First-principles data

compound & symmetry & method & VBM-referenced Fermi energy at the hole-doping limit [eV] & n-type doping limit below the CBM [eV] \\
\hline
Ga$_{3}$Mo$_{4}$Te$_{11}$ & P321, #150 & the study of doping limits (r²SCAN+rVV10, against HSE06's band edges) & -0.73 & -0.06 \\